{"formula": "GeSi2O6", "sg": "No. 5", "case": "point defect Li_{i}^0, supercell of 36 atoms", "xc": "DFT-PBE", "calculated widest gap in the density of states around E_F [eV]": 3.451, "calculated electronic gap between occupied and empty levels [eV]": 0.000}
{"formula": "SnPtS3Se", "sg": "No. 6", "xc": "DFT (LDA)", "remark": "doubtful: it includes the strain energy of another functional's geometry", "E_f [eV/atom]": -0.50}